Calculated properties

Crystal & Space group & Functional & Maximum zone-centre phonon frequency ω$_{max}$ of the modelled cell [1/cm] \\
\hline
Cd3ZnTe4 & P-43m & Stillinger-Weber (force field) & 249.3 \\
rock-salt NaF & Fm$\bar{3}$m & PET-MAD-S 1.6 (machine-learned potential) & 308.9 \\
Ca$_4$Cl$_5$F$_3$ & P$\bar{4}$3m & GGA-PBEsol & 286.0 \\
cadmium zinc sulfide Cd$_2$ZnS$_3$ & C2 & GGA-PBEsol & 311.4 \\